{"compound": "HfTiZr2O8", "space_group": "P-42m", "system": "neutral O vacancy (4-fold site), 24-atom cell, from the pure elements", "method": "SevenNet-0 (machine-learned potential)", "ΔE_f [eV]": 5.75}
{"compound": "cubic ordered Mg0.75Cd0.25S", "space_group": "Pm-3m", "system": "neutral Li interstitial (Li_i), 32-atom supercell, elemental reference states", "method": "DFT (r2SCAN)", "remark": "doubtful: it includes the strain energy of another functional's geometry", "ΔE_f [eV]": 0.71}